Calculated properties

Q: What does r2SCAN give for intragranular diffusion of P in bulk Ru (remark: this method missed its lab check)?
A: The vacancy-mediated migration barrier of substitutional P on Ru sites, as an P–vacancy pair is 1.32 eV and the migration barrier of the P interstitial or interstitialcy is 1.02 eV.

Q: What does r2SCAN+rVV10 give for the reaction GaMe3 → GaMe2* + Me* (dissociative adsorption) on bare TiN film surface, (100) orientation (slab model with a 1.16 nm² lateral cell) (remark: its electronic state is in doubt)?
A: The ΔE<sub>ZPE</sub> of adsorption, prior to reaction is 0.02 eV and the change in zero-point energy from the separated reactants to the product is -0.03 eV.

Task: estimate the HSE06-D3(BJ)//r2SCAN+rVV10 result for the etch step (*Si)3SiH + NF2(g) → (*Si)3Si• + NHF2(g) (NF2• taking H) on H-terminated Si(111) (one H per surface Si atom) (simulation box with 1.15 nm² in-plane area) (remark: its k-points omit Γ, so the gap may be too wide).
Answer: lowest unoccupied eigenvalue of the reacted slab, referenced to the vacuum level, with no gas-phase products present -3.80 eV

Q: What does r2SCAN molecular dynamics give for the B recoil in BN (hexagonal BN structure, bonded to 3 N, 192-atom cell at 0 K, at r2SCAN+rVV10's lattice, kicked about 3° off [11-20], 33° from pointing at a bonded neighbour, on a line that passes 0.1 Å from the B atom 2.5 Å ahead, one trajectory after a recoil of 81 eV)?
A: The potential energy relative to the perfect crystal at 22.48 fs is 54.26 eV, the potential energy relative to the perfect crystal at 34.98 fs is 49.76 eV, the potential energy relative to the perfect crystal at 51.52 fs is 48.87 eV, the potential energy relative to the perfect crystal at 76.46 fs is 40.27 eV, the potential energy relative to the perfect crystal at 114.05 fs is 34.95 eV and the potential energy relative to the perfect crystal at 170.71 fs is 25.97 eV.

Q: What does ωB97M-V/C-PCM//B3LYP-D4 give for Si–O bond cleavage by aqueous HF<sub>2</sub>⁻ in the low-k organosilicate cluster model Si(CH<sub>3</sub>)F<sub>2</sub>-OSiH<sub>3</sub> (3 additional explicit water molecules, 1 M etchant, associative mechanism) (remark: this method missed its lab check)?
A: The ΔG(separated reactants → reactant complex) at 25 °C is 35.5 kJ/mol, the G(TS1) − G(separated reactants) for Si–F formation at 25 °C is 41.3 kJ/mol, the relative Gibbs energy of intermediate 1 (adduct, 25 °C, separated reactants = 0) is 27.3 kJ/mol, the Gibbs energy ΔG of the 2nd intermediate (addition complex) relative to the infinitely separated reactants at 25 °C is 40.9 kJ/mol and the free energy of the product complex with respect to the isolated reactants at 25 °C is 14.5 kJ/mol.

Q: What does harmonic transition-state theory on optB88-vdW//rev-vdW-DF2 give for CH<sub>2</sub>CHCH<sub>2</sub>O* + O* -> CH<sub>2</sub>CHCHO* + OH* on Ni (111) (remark: the same calculation in rev-vdW-DF2 missed its lab check on barriers)?
A: The base-10 logarithm of the per-site forward rate constant in s⁻¹ at 200 °C and unit coverages is 1.3, the base-10 logarithm of the per-site forward rate constant in s⁻¹ at 300 °C and unit coverages is 3.4, the base-10 logarithm of the per-site forward rate constant in s⁻¹ at 400 °C and unit coverages is 4.8 and the log10 of the reverse rate constant in s⁻¹ at 300 °C, per site at unit coverages is 0.7.

Task: estimate the RPBE ΔSCF on r2SCAN+rVV10 geometries result for a surface Rh atom (bonded to 9 Rh, and to Cl and Mo of the adsorbate; 0.1 Å above the adsorbate-free surface's top heavy atom; one of 2 alike) beside the adsorbed product of the step MoOCl4 → MoOCl3* + Cl* on Rh(111) (clean surface) (adsorbed at a surface density of 1.01 × 10¹⁴ per cm²) (remark: its lab check passed, but had no case like this; the product may have lower forms).
Answer: E<sub>B</sub>(Rh 3d5/2) (E<sub>F</sub> = 0, calibrated to one experimental line) 306.91 eV and ΔBE(Rh 3d5/2) vs. the substrate peak -0.31 eV

Q: What does r2SCAN on HSE06 geometries give for Cu on Sn's site in rutile SnO2 (P42/mnm) (charge 0, spin 3/2, about C2v symmetry, nucleus: Sn with 6 O at 2.05 to 2.08 Å, 3.58 Å from the atom with the most spin, mean of 2 alike) (remark: the ground state is unsure; the isotropic part lacks core polarization)?
A: The a<sub>iso</sub>(¹¹⁹Sn) is 10.6 MHz and the anisotropic ¹¹⁹Sn hyperfine coupling constant b (A∥ = a + 2b) is -1.66 MHz.